Calculated properties

With rev-vdW-DF2//r2SCAN+rVV10, we obtain for the reaction SiH2Cl2(g) → SiH2Cl* + Cl* (dissociative adsorption) at the two atoms of one dimer (bare Si and bare Si) on H-precovered Si₀.₅Ge₀.₅(001)-(2×1), reaction site excepted (2.46 nm² surface cell) (remark: r2SCAN+rVV10 missed its lab check on barriers; one random arrangement of the alloy) an Ea from the adsorbed state of 0.14 eV, an ETS relative to separated reactants of -0.25 eV, a ΔE‡_rev of 1.90 eV and a max(Ej − Ei) over all states i and later states j of the reaction path of 0.14 eV.